Compound	System	Functional	Remark	Result
F-43m SiGe host with indium incorporated at 3.12% of the silicon lattice positions (7.3×10²⁰ cm⁻³)	ordered alloy, neutral dopants in a periodic supercell, undoped r2SCAN lattice parameters, without SOC	LAK on r2SCAN geometries	not checked against measurements	Fermi level below the valence band edge (undoped host with as many holes in jellium) 0.289 eV
GaN (P63mc) with Cd on 2.08% of the Ga sites (9.2×10²⁰ cm⁻³)	periodic array of neutral dopants, at the undoped r2SCAN lattice, no spin-orbit coupling	LAK on r2SCAN geometries	not checked against measurements	Fermi level below the valence band edge (undoped host with as many holes in jellium) 0.133 eV
F-43m GaAs with [Be_Ga] = 1.4×10²¹ cm⁻³ (6.25% of Ga sites)	neutral dopants on a regular lattice, r2SCAN cell of the dopant-free crystal, SOC off	DFT-r2SCAN	not checked against measurements	Fermi level below the valence band edge (undoped host with as many holes in jellium) 0.346 eV
MoS2 (2H polytype, P63/mmc) containing 3.7×10²⁰ Ta atoms per cm³ on 2% of its Mo lattice sites	bulk layered compound, periodic impurities in the neutral charge state, lattice vectors from r2SCAN+rVV10 before doping, SOC off	TASK on r2SCAN+rVV10 geometries	not checked against measurements	Fermi level below the valence band edge (undoped host with as many holes in rigid bands) 0.252 eV; density of states at the Fermi level (undoped host with as many holes in rigid bands) 2.2e+21 per eV per cm³
F-43m SiGe with [B_Si] = 1.5×10²¹ cm⁻³ (6.25% of Si sites)	ordered alloy, neutral dopants in a periodic supercell, undoped r2SCAN lattice parameters, without SOC	TASK on r2SCAN geometries	not checked against measurements	Fermi level below the valence band edge (undoped host with as many holes in rigid bands) 0.501 eV; density of states at the Fermi level (undoped host with as many holes in rigid bands) 5e+21 per eV per cm³
heavily Be-doped GaN (P6₃mc) at a doping level of 6.1×10²⁰ cm⁻³ (1.39% of Ga replaced)	neutral dopants on a regular lattice, r2SCAN cell of the dopant-free crystal, SOC off	DFT-r2SCAN	not checked against measurements	Fermi level below the valence band edge (undoped host with as many holes in jellium) 0.103 eV
F-43m SiGe host with aluminum incorporated at 3.7% of the silicon lattice positions (8.7×10²⁰ cm⁻³)	ordered alloy, neutral dopants in a periodic supercell, undoped r2SCAN lattice parameters, without SOC	HSE06 on r2SCAN geometries	not checked against measurements	Fermi level below the valence band edge 0.324 eV; Fermi level below the conduction band edge 1.319 eV
F-43m InAs host with zinc incorporated at 3.12% of the indium lattice positions (5.6×10²⁰ cm⁻³)	periodic impurity array (q = 0), undoped r2SCAN+rVV10 latt. params., w/o SOC	DFT-r2SCAN	not checked against measurements	Fermi level below the valence band edge (undoped host with as many holes in rigid bands) 0.182 eV; density of states at the Fermi level (undoped host with as many holes in rigid bands) 4.7e+21 per eV per cm³
F-43m SiGe host with indium incorporated at 1.56% of the silicon lattice positions (3.7×10²⁰ cm⁻³)	ordered alloy, neutral dopants in a periodic supercell, undoped r2SCAN lattice parameters, without SOC	LAK on r2SCAN geometries	not checked against measurements	Fermi level below the valence band edge 0.172 eV; Fermi level below the conduction band edge 1.177 eV
0.781 at.% Al-substituted Si (Fd-3m, impurity density 3.9×10²⁰ cm⁻³)	neutral dopants on a regular lattice, r2SCAN cell of the dopant-free crystal, SOC off	LAK on r2SCAN geometries	not checked against measurements	Fermi level below the valence band edge (undoped host with as many holes in rigid bands) 0.163 eV; density of states at the Fermi level (undoped host with as many holes in rigid bands) 3.7e+21 per eV per cm³
MoS2 (2H polytype, P63/mmc) containing 7.7×10²⁰ Ta atoms per cm³ on 4.17% of its Mo lattice sites	bulk layered compound, periodic impurities in the neutral charge state, lattice vectors from r2SCAN+rVV10 before doping, SOC off	LAK on r2SCAN+rVV10 geometries	not checked against measurements	Fermi level below the valence band edge (undoped host with as many holes in jellium) 0.385 eV
1.56 at.% B-substituted Ge (Fd-3m, impurity density 6.8×10²⁰ cm⁻³)	periodic neutral impurities, r2SCAN lattice of the undoped host, spin-orbit coupling neglected, conduction band minimum taken at the L point	TASK on r2SCAN geometries	not checked against measurements	Fermi level below the valence band edge (undoped host with as many holes in rigid bands) 0.361 eV; density of states at the Fermi level (undoped host with as many holes in rigid bands) 3.1e+21 per eV per cm³
F-43m InP with [Be_In] = 1.2×10²¹ cm⁻³ (6.25% of In sites)	periodic impurity array (q = 0), undoped r2SCAN+rVV10 latt. params., w/o SOC	HSE06 on r2SCAN geometries	not checked against measurements	Fermi level below the valence band edge (undoped host with as many holes in rigid bands) 0.284 eV; density of states at the Fermi level (undoped host with as many holes in rigid bands) 6.8e+21 per eV per cm³
F-43m SiGe host with indium incorporated at 0.926% of the silicon lattice positions (2.2×10²⁰ cm⁻³)	ordered alloy, neutral dopants in a periodic supercell, undoped r2SCAN lattice parameters, without SOC	DFT-r2SCAN	not checked against measurements	Fermi level below the valence band edge (undoped host with as many holes in jellium) 0.137 eV
F-43m GaAs host with germanium incorporated at 3.7% of the arsenic lattice positions (8.1×10²⁰ cm⁻³)	neutral dopants on a regular lattice, r2SCAN cell of the dopant-free crystal, SOC off	TASK on r2SCAN geometries	not checked against measurements	Fermi level below the valence band edge (undoped host with as many holes in jellium) 0.263 eV
F-43m GaAs with [Ge_As] = 1.4×10²¹ cm⁻³ (6.25% of As sites)	neutral dopants on a regular lattice, r2SCAN cell of the dopant-free crystal, SOC off	DFT-r2SCAN	not checked against measurements	Fermi level below the valence band edge 0.315 eV; Fermi level below the conduction band edge 1.189 eV
4H-SiC (P63mc) with Al on 2.78% of the Si sites (1.3×10²¹ cm⁻³)	periodic array of neutral dopants, site beside 4 C (hexagonal), at the undoped r2SCAN lattice, site symmetry 3m, no spin-orbit coupling	DFT-r2SCAN	not checked against measurements; another form is close in energy, and other methods may prefer it	Fermi level below the valence band edge (undoped host with as many holes in rigid bands) 0.197 eV; density of states at the Fermi level (undoped host with as many holes in rigid bands) 1e+22 per eV per cm³
WS2 (2H polytype, P63/mmc) containing 3.7×10²⁰ Ta atoms per cm³ on 2% of its W lattice sites	bulk layered compound, periodic impurities in the neutral charge state, lattice vectors from r2SCAN+rVV10 before doping, SOC off	r2SCAN on r2SCAN+rVV10 geometries	not checked against measurements	Fermi level below the valence band edge (undoped host with as many holes in rigid bands) 0.268 eV; density of states at the Fermi level (undoped host with as many holes in rigid bands) 2.1e+21 per eV per cm³
F-43m InP with [C_P] = 1.2×10²¹ cm⁻³ (6.25% of P sites)	periodic impurity array (q = 0), undoped r2SCAN+rVV10 latt. params., w/o SOC	DFT-r2SCAN	not checked against measurements	Fermi level below the valence band edge (undoped host with as many holes in rigid bands) 0.273 eV; density of states at the Fermi level (undoped host with as many holes in rigid bands) 7.1e+21 per eV per cm³
zinc-blende SiC (3C, F-43m) with 3.7% B substitution on the Si sublattice (1.8×10²¹ dopants/cm³)	neutral dopants on a regular lattice, r2SCAN cell of the dopant-free crystal, SOC off	HSE06 on r2SCAN geometries	not checked against measurements	Fermi level below the valence band edge 0.232 eV; Fermi level below the conduction band edge 2.364 eV
Si3Ge:Al (P-4m2, [Al] = 2.5×10²⁰ cm⁻³, 2.08% of Ge sites)	ordered alloy, neutral dopants in a periodic supercell, undoped r2SCAN lattice parameters, without SOC	LAK on r2SCAN geometries	not checked against measurements	Fermi level below the valence band edge (undoped host with as many holes in jellium) 0.143 eV
Si3Ge:Ga (P-4m2, [Ga] = 7.5×10²⁰ cm⁻³, 2.08% of Si sites)	ordered alloy, periodic array of neutral dopants, site beside 2 Si and 2 Ge, at the undoped r2SCAN lattice, site symmetry mm2, no spin-orbit coupling	HSE06 on r2SCAN geometries	not checked against measurements; another form is close in energy, and other methods may prefer it	Fermi level below the valence band edge 0.278 eV; Fermi level below the conduction band edge 1.090 eV
F-43m InAs with [Ge_As] = 1.1×10²¹ cm⁻³ (6.25% of As sites)	periodic impurity array (q = 0), undoped r2SCAN+rVV10 latt. params., w/o SOC	DFT-r2SCAN	not checked against measurements	Fermi level below the valence band edge (undoped host with as many holes in jellium) 0.280 eV
1.56 at.% Tl-substituted Si (Fd-3m, impurity density 7.7×10²⁰ cm⁻³)	neutral dopants on a regular lattice, r2SCAN cell of the dopant-free crystal, SOC off	DFT-r2SCAN	not checked against measurements	Fermi level below the valence band edge 0.229 eV; Fermi level below the conduction band edge 0.821 eV